Calculated properties

Mg2LaPd (Cmcm), (100) surface, 10.7 Å film by r2SCAN => E_surf 1.0 J/m^2
Mg5Bi (10-10) (R32), thickness t = 6.4 Å by HSE06 (remark: doubtful: it includes the strain energy of another functional's geometry) => E_surf 0.5 J/m^2
Li2BaMg2Si2 (R-3m), (10-10) surface, 5.2 Å film by r2SCAN (remark: doubtful: it includes the strain energy of another functional's geometry) => E_surf 1.0 J/m^2
Sr4Sb2N (I4/mmm), (100) surface, 10.0 Å film by PET-OMat-S (machine-learned potential) => E_surf 0.6 J/m^2
Zn2InSb2 (11-20) (P-3m1), thickness t = 8.6 Å by PET-OMAD-S (machine-learned potential) => E_surf 0.5 J/m^2
SrCuBiSe3 (P21/m), (010) surface, 8.2 Å film by optB88-vdW (remark: doubtful: it includes the strain energy of another functional's geometry) => E_surf 0.6 J/m^2
RhAl3 (11-20) (P63/mmc), thickness t = 6.4 Å by r²SCAN+D3(BJ) => E_surf 1.7 J/m^2
Au6Cu3Ga2 (100) (P-1), thickness t = 13.7 Å by HSE06 (remark: doubtful: it includes the strain energy of another functional's geometry) => E_surf 1.0 J/m^2
ZnSe (zinc selenide) (Pmmn), (010) slab, thickness t = 18.4 Å by HSE06 => E_surf 0.2 J/m^2; vs experiment: ZnSe (F-43m): surface energy = 0.6 J/m² ((110) face, fracture energy, fracture experiments)
CdHgS2 (10-10) (R-3m), thickness t = 4.7 Å by r2SCAN => E_surf 0.6 J/m^2
ZrFeSb (11-20) (P63mc), thickness t = 8.6 Å by MACE-MPA-0 (machine-learned potential) => E_surf 1.3 J/m^2
In2HfCl2Br4 (001) (C2/m), thickness t = 11.9 Å by PBEsol => E_surf 0.0 J/m^2
CaPtCuGa2 (P4/nmm), (100) surface, 8.5 Å film by r2SCAN => E_surf 1.1 J/m^2
Y3NiIn3Sn2 (10-10) (P-62m), thickness t = 6.5 Å by SevenNet-0 (machine-learned potential) => E_surf 0.8 J/m^2
HgP2 (001) (P43212), thickness t = 19.6 Å by r2SCAN => E_surf 0.4 J/m^2
TaRhNiZn (I-4m2), (100) surface, 5.8 Å film by HISS (remark: doubtful: it includes the strain energy of another functional's geometry) => E_surf 2.6 J/m^2
Ca2AsH (100) (P4/nmm), thickness t = 6.5 Å by SCAN+rVV10 (remark: doubtful: it includes the strain energy of another functional's geometry) => E_surf 0.8 J/m^2
Cu2HgGeS2Te2 (110) (Fmm2), thickness t = 5.8 Å by HSE06 (remark: doubtful: it includes the strain energy of another functional's geometry) => E_surf 0.2 J/m^2
V4WRu (100) (Cmmm), thickness t = 10.5 Å by PBEsol => E_surf 3.2 J/m^2
hexagonal indium nitride (10-10), thickness t = 6.1 Å by PET-OMat-S (machine-learned potential) => E_surf 1.1 J/m^2
KAuCl4 (potassium tetrachloroaurate) (P21/c), (001) slab, thickness t = 6.0 Å by HSE06 => E_surf 0.1 J/m^2
AuGa (P63/mmc), (11-20) surface, 3.8 Å film by PET-OMat-S (machine-learned potential) => E_surf 0.6 J/m^2
ScRuPtSn (100) (I-4m2), thickness t = 4.3 Å by HSE06 (remark: doubtful: it includes the strain energy of another functional's geometry) => E_surf 1.6 J/m^2
CaH2PbO2Br2 (010) (Cm), thickness t = 9.7 Å by PBEsol (remark: doubtful: the cell isn't fully relaxed) => E_surf 0.4 J/m^2
Sc3RhPd2Ga3 (10-10) (P-62m), thickness t = 19.0 Å by r2SCAN => E_surf 1.7 J/m^2
Co2Pt4CuAl (Cm), (010) surface, 6.8 Å film by PBEsol => E_surf 2.2 J/m^2
Pb4CdS5 (I4/m), (100) surface, 9.2 Å film by HISS (remark: doubtful: it includes the strain energy of another functional's geometry) => E_surf 0.3 J/m^2
HfTa2MoC3 (R3m), (11-20) surface, 7.8 Å film by r²SCAN+SOC (remark: doubtful: it includes the strain energy of another functional's geometry) => E_surf 3.4 J/m^2
HfNi3Zn2 (10-10) (P-3m1), thickness t = 10.8 Å by r2SCAN => E_surf 2.0 J/m^2
InAlTe2 (11-20) (R3m), thickness t = 4.1 Å by BEEF-vdW (remark: doubtful: it includes the strain energy of another functional's geometry) => E_surf 0.0 J/m^2
Sc3AsTe (P21/m), (010) surface, 7.9 Å film by LDA (remark: doubtful: it includes the strain energy of another functional's geometry) => E_surf 1.4 J/m^2
Nb4SnC2P (11-20) (P-6m2), thickness t = 6.5 Å by PBEsol => E_surf 2.5 J/m^2